Crystal & Space group & System & Theory & Remark & Result \\
\hline
a 5-atom Rh cluster on monolayer MoTe2 & - & lowest form found, unreacted with the surface & DFT (PBEsol) & the same calculation in r2SCAN+rVV10 missed its lab check; rests on an intact structure that is metastable against reacting with the surface & energy to split into adsorbed clusters of 3 and 2 atoms 0.71 eV \\
BH$_3$/Ru(10$\bar{1}$5) & - & - & detailed balance with unit sticking on rev-vdW-DF2 & this method missed its lab check on binding energies & log10 of the desorption rate constant in s⁻¹ (200 °C) -15.0; log10 of the desorption rate constant in s⁻¹ (300 °C) -9.5; log10 of the desorption rate constant in s⁻¹ (400 °C) -5.7 \\
reaction H2* → 2 H* on Ni/Si-terminated NiSi(111) precovered with 5.2 H per nm² & - & supercell area of 1.16 nm² & harmonic transition-state theory on rev-vdW-DF2 & this method missed its lab check on clean surfaces' barriers; the layer rearranges into a higher form than its reference, and a lower one may exist; the search may have missed a lower arrangement of the layer & log10 of the forward rate constant in s⁻¹ (200 °C) 7.9; log10 of the forward rate constant in s⁻¹ (300 °C) 8.9; log10 of the forward rate constant in s⁻¹ (400 °C) 9.6; log10 of the backward rate constant in s⁻¹ (300 °C, per site at unit coverages) 9.8; log10 of the reaction probability per collision from the gas (300 °C, if the layer doesn't block it) -5.9 \\
pristine copper (111) substrate & - & surface Cu atom (bonded to 9 Cu, and to Sn of the adsorbate; level with the adsorbate-free surface's top heavy atom; one of 2 alike) beside reacted SnCl4 (split into Cl2Sn (on Cu) and 2 × Cl (on Cu)), surface coverage 1.14 nm⁻² & r2SCAN+rVV10 & other products may be lower & shortest bond length Cu-Cu 2.45 Å; longest bond length Cu-Cu 2.55 Å; bond length Cu-Sn (to the adsorbate) 2.72 Å \\
In(NMe2)3 adsorbed on fluorinated bixbyite In2O3(111), with 10.1 F per nm² & - & 0.56 intact molecules per nm² & rev-vdW-DF2//r2SCAN+rVV10 & not checked against measurements; the gap nearly closes, so it's sensitive to the cell and method; one of several forms of this termination; counts from the monomer, though the vapour can be largely dimers; a bond of the surface opens & adsorption energy (negative if bound) -3.31 eV \\
In-Ga-Zn oxide (amorphous, 2:3:1 metal atomic ratio) & - & Ga atom (neighbours O at 1.79, 1.82, 1.88 and 1.96 Å; nearest metal In at 2.93 Å; 3.06 Å from the defect) at an O vacancy (charge +2; the missing O was bonded to 1 In, 1 Ga and 1 Zn; nearest metals In at 2.8 Å, Zn at 2.9 Å, Ga at 3.1 Å, In at 3.3 Å and Ga at 3.5 Å) & LAK ΔSCF on r2SCAN geometries & not checked against measurements; a learned potential made the glass; includes a lasting rearrangement of the glass; without the cell's charged background, about 0.2 eV higher per unit of positive charge & core-level Ga 2p binding-energy shift (relative to its element's mean in the defect-free film) 0.45 eV \\
In-Ga-Zn oxide (amorphous, 2:1:3 metal atomic ratio) & - & O atom (neighbours Ga at 1.88 Å (which has 4 O), Zn at 1.98 Å (4 O), Zn at 2.12 Å (3 O), In at 2.29 Å (6 O); 2.55 Å from the defect) at an O vacancy holding two H (charge 0; as two H on metals; the missing O was bonded to 1 In, 1 Ga and 2 Zn; nearest metals Ga at 1.9 Å, Zn at 2.1 Å, Zn at 2.1 Å, In at 2.4 Å and Zn at 3.3 Å) & r2SCAN meta-GGA & such values missed their lab check; a learned potential made the glass & quadrupole coupling C_Q of ¹⁷O 3.48 MHz; field-gradient asymmetry η 0.85 \\
gas-phase proton-transfer reaction SiH(CH$_3$)$_3$ + CH$_3$OH → Si(CH$_3$)$_3$(OCH$_3$) + H$_2$ & - & - & ωB97X-D3(BJ) & - & Si-O distance (new bond in the first product) 1.66 Å; Si-O Mayer bond order (new bond in the first product) 1.12; Hirshfeld charge on the Si in the first product 0.43 e; H-H distance (new bond in the second product) 0.76 Å; H-H Mayer bond order (new bond in the second product) 1.00 \\
aqueous cleavage of the Si-O bond of SiH(OH)2-OSiH3 (a cluster model of hydrogen silsesquioxane) by acid hydrolysis with H3O⁺ & - & 3 additional explicit water molecules, 1 M etchant, associative mechanism & ωB97M-V/SMD//B3LYP-D4 & this method missed its lab check; probably too high, as the hydronium must stay beside the bond & electronic energy of the reactant complex relative to the separated reactants -36.9 kJ/mol; electronic energy of the first transition state relative to the separated reactants (Si-O forms and H transfer) 15.5 kJ/mol; electronic energy of the intermediate relative to the separated reactants (adduct) 12.9 kJ/mol; electronic energy of the second transition state relative to the separated reactants (Si-O breaks and H transfer) 21.2 kJ/mol; electronic energy of the product complex relative to the separated reactants -20.1 kJ/mol \\
TiPdSi & Pnma, No. 62 & r2SCAN cell and atomic positions, with c > a > b & DFT (PBEsol) & - & mean Fermi velocity 2.26 ×10⁵ m/s \\
chlorine–zinc neutral-atom pair in isolation & - & lowest state identified, atoms colliding head-on, vs. initial relative kinetic energy & scalar-relativistic MP2 & not checked against measurements & distance of closest approach (at 1000 eV) 0.4985 Å; distance of closest approach (at 3000 eV) 0.331 Å \\
gas-phase reaction AlCl2(NH2) → AlCl(NH2) + Cl & - & - & ωB97M-V//PBE0-D3(BJ) & not checked against measurements & bond dissociation enthalpy at 298 K 504.7 kJ/mol; Gibbs energy of reaction at 298 K and 1 bar 463 kJ/mol; Gibbs energy of reaction at 500 K and 1 bar 435 kJ/mol; Gibbs energy of reaction at 700 K and 1 bar 407 kJ/mol \\
the fourth transition state in the aqueous cleavage of the Si-Ge bond of SiH2(GeH3)-GeH3 (a cluster model of SiGe) by HF2⁻ & - & 3 further explicit waters, etchant at 1 mol/L, associative path; at this point: 2 H transfers & B3LYP-D4/C-PCM & - & Si-Ge distance (bond to the leaving group) 4.369 Å; magnitude of the imaginary frequency 123 cm-1 \\
the gas-phase ion-pair formation e⁻ + W(C2H4)(CO)4 → W(C2H4)(CO)3⁻ + CO⁺ + e⁻ & - & - & r2SCAN-D4//ωB97X-D3(BJ) & not checked against measurements & thermochemical threshold energy at 0 K 13.88 eV \\
4H-SiC & P63mc & interstitial H next to interstitial H, 4H polytype, charge 0 & r2SCAN meta-GGA & such values missed their lab check & initial-state C 1s binding-energy shift from the perfect crystal (mean over 2 atoms 2.1 Å from the defect's centre) 0.12 eV; initial-state C 1s binding-energy shift from the perfect crystal (one atom 2.2 Å from the defect's centre) 0.11 eV; initial-state C 1s binding-energy shift from the perfect crystal (mean over 3 atoms 2.3 Å from the defect's centre) 0.01 eV \\
amorphous indium gallium oxide with an atomic In:Ga ratio of 2:1 & - & Ga atom (bonded to 4 O; 1.93 Å from the defect) at an O vacancy (charge 0; the missing O was bonded to 2 In and 1 Ga; nearest metals In at 1.5 Å, In at 1.8 Å, Ga at 1.9 Å, Ga at 3.5 Å and In at 3.6 Å) & HSE06 on r2SCAN geometries & such values missed their lab check; a learned potential made the glass & quadrupole coupling C_Q of ⁷¹Ga 23.5 MHz \\
dissociative attachment process e + NbOCl → Cl + NbO⁻ in the gas phase & - & - & CCSD(T)//ωB97X-D3(BJ) & not checked against measurements; some of this molecule's thresholds have a large triples correction & thermochemical threshold energy at 0 K 3.18 eV \\
clean (110) surface of tungsten & - & tetrakis(dimethylamido)hafnium adsorbed on a full inhibitor layer of pyrrole (bound by pyrrole → C4H4N* + ½ H2; 4.7 per nm²), less one molecule per cell,, surface cell area 1.48 nm² & transition-state theory on rev-vdW-DF2//r2SCAN+rVV10 & not checked against measurements; with estimated vibrations & Arrhenius activation energy of molecular desorption (250 °C) 0.85 eV; log10 of the rate constant of molecular desorption in s⁻¹ (150 °C) 8.9; log10 of the rate constant of molecular desorption in s⁻¹ (250 °C) 10.9; log10 of the rate constant of molecular desorption in s⁻¹ (350 °C) 12.2 \\
amorphous Ga2O3 & - & O atom (bonded to 3 Ga; 3.18 Å from the defect) at interstitial H (charge +1; as a hydroxyl; nearest metals Ga at 2.4 Å, Ga at 2.5 Å, Ga at 2.8 Å, Ga at 3.3 Å and Ga at 3.3 Å) & LAK on r2SCAN geometries & such values missed their lab check; a learned potential made the glass; includes a lasting rearrangement of the glass & quadrupole coupling C_Q of ¹⁷O 5.16 MHz \\
H loss from adsorbed SiHCl$_3$ to give SiCl$_3$* and H* on the Co/Si termination of CoSi(100) after preadsorption of 7.7 O atoms nm⁻² & - & supercell area of 1.17 nm² & optB88-vdW//rev-vdW-DF2 & the same calculation in rev-vdW-DF2 missed its lab check on clean surfaces' barriers; the surface itself rearranges; the layer rearranges into a lower form than its reference; an adsorbed state may be short-lived; the layer has a lower arrangement that the search missed; counts from the reactant's rearranged layer; the barrier may be too low, as DFT didn't follow the whole path & reverse activation barrier from the separately adsorbed products 1.43 eV \\
monoclinic zirconia & P2$_1$/c, No. 14 & hydrogen in an interstitial position neighboring fluorine replacing oxygen, charge +1, spin 1/2, on the O site with 3 Zr at a mean 2.09 Å, about C1 symmetry, nucleus: Zr with 7 O at 2.08 to 2.25 Å, 3.25 Å from the atom with the most spin & r2SCAN on HSE06 geometries & hardly checked against measurements for such a metal; this charge is never the stable one; the orbital term is left out, and may be large; the isotropic part lacks core polarization; in a test radical the isotropic part was over 25% off the all-electron value & axial ⁹¹Zr hyperfine coupling b (A∥ = a + 2b) -4.82 MHz \\
wurtzite Al0.67Sc0.33N with Mg on 12.5% of the cation sites and compensating vacancies on 4.17% of the N sites & - & stress-free, one quasi-random Al26Sc16Mg6N46 cell & HSE06 hybrid DFT & - & longitudinal sound speed along c at open circuit 8.13 km/s \\
polar orthorhombic (Pca21) Hf0.5Zr0.5O2 with Ba on 6.25% of the cation sites and compensating vacancies on 3.12% of the O sites & - & (111) film at -2% biaxial strain, one quasi-random Hf15Zr15Ba2O62 cell & r2SCAN+rVV10 & - & effective coordination number of O 3.2; mean bond length of O 2.119 Å \\
hydroxylated monoclinic HfO2(-111), with 2.3 terminal OH, 2.3 bridging OH and 2.3 H2O per nm² & - & surface Hf atom (bonded to 6 O, and to O of the adsorbate; 1.9 Å below the adsorbate-free surface's top heavy atom) beside reacted HCOOH (split into CHO2 (on Hf) and H (on O)), coverage 0.76 per nm² & HSE06 ΔSCF on r2SCAN+rVV10 geometries & its lab check passed, but had no case like this; other products may be lower; less sure for a transition metal in a compound & core-level Hf 4f7/2 binding-energy shift (relative to the substrate's own line) 0.26 eV \\